DFT results

Within ωB97M-V/SMD//B3LYP-D4, the intermediate in the aqueous cleavage of the Si-Cl bond of Si(SiH3)3-Cl (a cluster model of silicon after a halogen's etch) by water (4 further explicit waters, in pure water, associative path; at this point: adduct) is found to have a Si-Cl Wiberg bond order (bond to the leaving group) of 0.29, a q_IAO(central Si) of 0.35 e, a q_IAO(leaving Cl) of -0.68 e and a Wiberg index of the Si–O bond just formed of 0.46.